First-principles data

4-layer stack of BN in Ab Ca Ab Ba stacking, stacking listed bottom to top, anions in uppercase / HSE06 on r2SCAN+rVV10 geometries (remark: not checked against measurements) / average electrostatic potential at the atoms of layer 2 relative to those of layer 1 (layers numbered from the bottom) -87.3 mV / average electrostatic potential at the atoms of layer 3 relative to those of layer 2 (layers numbered from the bottom) 112.3 mV / average electrostatic potential at the atoms of layer 4 relative to those of layer 3 (layers numbered from the bottom) -18.9 mV
a 4-layer stack of MoS2 in AbA BcB CaC BcB stacking, sites lettered from the bottom, anions in capitals / r2SCAN+rVV10 (remark: not checked against measurements) / average electrostatic potential at the atoms of layer 2 relative to those of layer 1 (layers numbered from the bottom) -46.8 mV / net electron transfer from layer 1 to the overlying layer 2 1.68 ×10¹² cm⁻² / average electrostatic potential at the atoms of layer 3 relative to those of layer 2 (layers numbered from the bottom) -54.8 mV / net electron transfer from layer 2 to the overlying layer 3 1.78 ×10¹² cm⁻² / average electrostatic potential at the atoms of layer 4 relative to those of layer 3 (layers numbered from the bottom) 45.6 mV / net electron transfer from layer 3 to the overlying layer 4 -1.68 ×10¹² cm⁻²
a 4-layer stack of WSe2 in AbA BcB CbC AcA stacking, sites lettered from the bottom, anions in capitals / rev-vdW-DF2 with spin-orbit coupling (remark: not checked against measurements) / average electrostatic potential at the atoms of layer 2 relative to those of layer 1 (layers numbered from the bottom) -41.8 mV / average electrostatic potential at the atoms of layer 3 relative to those of layer 2 (layers numbered from the bottom) 0.0 mV / average electrostatic potential at the atoms of layer 4 relative to those of layer 3 (layers numbered from the bottom) 41.8 mV
4-layer stack of H-MoTe2 in AbA BaB AbA BaB stacking, stacking listed bottom to top, anions in uppercase / rev-vdW-DF2 (remark: not checked against measurements) / average electrostatic potential at the atoms of layer 2 relative to those of layer 1 (layers numbered from the bottom) 9.4 mV / average electrostatic potential at the atoms of layer 3 relative to those of layer 2 (layers numbered from the bottom) 0.0 mV / average electrostatic potential at the atoms of layer 4 relative to those of layer 3 (layers numbered from the bottom) -9.4 mV
5-layer WS2 slab with the stacking sequence AbA-CaC-AbA-CaC-AbA, stacking listed bottom to top, anions in uppercase / optB86b-vdW (remark: not checked against measurements) / average electrostatic potential at the atoms of layer 2 relative to those of layer 1 (layers numbered from the bottom) 63.8 mV / average electrostatic potential at the atoms of layer 3 relative to those of layer 2 (layers numbered from the bottom) -56.1 mV / average electrostatic potential at the atoms of layer 4 relative to those of layer 3 (layers numbered from the bottom) 56.1 mV / average electrostatic potential at the atoms of layer 5 relative to those of layer 4 (layers numbered from the bottom) -63.8 mV